Formula; Symmetry; Functional; Result
MgCd3O4; Pm-3m; PBE; "crystal density 6.839 g/cm3; average nearest-neighbor distance 2.346 angstrom; cell length a 4.692 angstrom; average distance from Cd to its 6 nearest neighbors 2.346 angstrom; average distance from Mg to its 6 nearest neighbors 2.346 angstrom"
BaCa2NSb; P4/mmm; PBE; "crystal density 4.336 g/cm3; average nearest-neighbor distance 2.745 angstrom; average distance from Ca to its 2 nearest neighbors 2.493 angstrom; average distance from Ba to its 2 nearest neighbors 2.721 angstrom"
YNi3Rh2; P6/mmm; PBEsol; "crystal density 9.049 g/cm3; average nearest-neighbor distance 2.539 angstrom; cell length a 4.928 angstrom; c 4.109 angstrom; average distance from Ni to its 6 nearest neighbors 2.475 angstrom; average distance from Rh to its 6 nearest neighbors 2.499 angstrom"
ScInAl2O6; Imm2; PBE; "crystal density 5.104 g/cm3; average nearest-neighbor distance 1.946 angstrom; cell length a 5.250 angstrom; cell parameter along the b axis 7.570 angstrom; c 5.072 angstrom; average distance from In to its 5 nearest neighbors 2.190 angstrom"
Al3GaP3As; Cm; PBE; "crystal density 3.074 g/cm3; average nearest-neighbor distance 2.392 angstrom; cell length a 13.04 angstrom; cell parameter along the b axis 3.935 angstrom; c 6.810 angstrom; β (conventional cell) 100.1 °"
MgCoTi2O6; R3; PBE; "crystal density 4.379 g/cm3; average nearest-neighbor distance 1.913 angstrom; cell length a 5.083 angstrom; c 13.98 angstrom; average distance from Co to its 6 nearest neighbors 2.107 angstrom; average distance from Mg to its 6 nearest neighbors 2.115 angstrom"
SrCaScVO6; I-4; PBEsol; "crystal density 4.537 g/cm3; average nearest-neighbor distance 2.016 angstrom; cell length a 5.441 angstrom; c 7.900 angstrom; average distance from Sr to its 12 nearest neighbors 2.762 angstrom; average distance from Ca to its 12 nearest neighbors 2.753 angstrom"
InGaTe2; I4/mcm; PBEsol; "crystal density 6.405 g/cm3; average nearest-neighbor distance 2.826 angstrom; cell length a 8.264 angstrom; c 6.677 angstrom; average distance from Te to its 2 nearest neighbors 2.655 angstrom"